Calculated properties

Calculations on a two-dimensional structure of ordered WTe0.5Se1.5 with optB88-vdW yield a calculated direct band gap of 1.360 eV.